First-principles data

amorphous SiO2 of low density, one Cl2 molecule, at one cell's lowest site, centred 3.26 Å from the nearest atom of the undisturbed glass, closest contact Cl to O 2.95 Å, at rest by r²SCAN+rVV10 (remark: the glass is a bond-switching model) → harmonic wavenumber of the guest with the glass held still (highest mode) 540 cm-1, harmonic wavenumber of the guest with the glass held still (2nd highest mode) 110 cm-1, harmonic wavenumber of the guest with the glass held still (3rd highest mode) 70 cm-1, harmonic wavenumber of the guest with the glass held still (4th highest mode) 60 cm-1, harmonic wavenumber of the guest with the glass held still (5th highest mode) 40 cm-1, harmonic wavenumber of the guest with the glass held still (6th highest mode) 30 cm-1